Calculated properties

With r²SCAN, we obtain for AlCoHfRu in Imm2, #44 a lattice parameter along the a axis of 4.322 Å, a lattice constant b of 4.323 Å, a c-axis lattice parameter of 6.112 Å, a D_calc of 10.63 g/cm^3, a ⟨d_NN⟩ of 2.646 Å and an average bond length from Hf to its 8 closest atoms of 2.647 Å.